Computed values

According to B2GP-PLYP-D3(BJ)//ωB97X-D3(BJ), the formation of the SiCl(NH3)⁺/Cl⁻ ion pair in electron collisions with free SiCl2(NH3) molecules (remark: not checked against measurements) has a thermodynamic threshold energy at 0 K of 7.03 eV.